First-principles data

Within HSE, MnAl3 (Pm-3m) (at p = 12 GPa) (remark: doubtful; without LO-TO splitting) is found to have a maximum zone-center phonon frequency (no LO-TO splitting) of 387 cm-1.